Q: What does PBEsol on HSE06 geometries give for a complex of substitutional Hf on the Zr site and substitutional Al on the Zr site in monoclinic ZrO2 (P21/c, no. 14) (charge 0, spin 1/2, about C1 symmetry, nucleus: Zr with 7 O at 2.03 to 2.33 Å, 2.33 Å from the atom with the most spin) (remark: a lower, rearranged state exists; the isotropic part lacks core polarization)?
A: The ⁹¹Zr anisotropic hyperfine coupling constant b (A∥ = a + 2b) is 0.45 MHz.